Calculated properties

Rh2S3 (R-3c), temperature: 300 / Boltzmann equation in PET-MAD, on a structure that the potential relaxed and DFT didn't / orientationally averaged κ_ph at T = 300 K from the BTE with MLIP force constants: 22.62 W/(m·K) / phonon thermal conductivity in the direction of highest conductivity at 300 K from Boltzmann transport calculations with an ML potential: 23.18 W/(m·K) / lattice thermal conductivity along the least conductive direction at 300 K (BTE, machine-learned potential): 21.5 W/(m·K) / max-to-min anisotropy ratio of the phonon thermal conductivity at 300 K from BTE calculations with a machine-learned force field: 1.08 / directionally averaged lattice thermal conductivity κ_L of the isotopically pure crystal at 300 K from the phonon BTE with an ML potential: 22.75 W/(m·K) / mode-averaged relative phonon linewidth ⟨Γ/ω⟩ (MLFF + BTE, 300 K): 0.5 %
LiBaCl3 (Cmcm) / r2SCAN / ε_inf: 2.99 / lowest optical phonon frequency at Γ: -116 cm⁻¹ / highest Γ-point phonon frequency including LO–TO splitting: 347 cm⁻¹